With DFT (PBEsol), we obtain for triclinic Ca4Zr4S7O5 (P1, #1) (remark: doubtful: it includes the strain energy of another functional's geometry) an E_mix (ref. CaZrO3 and CaZrS3, both Pnma) of 118.7 meV per atom.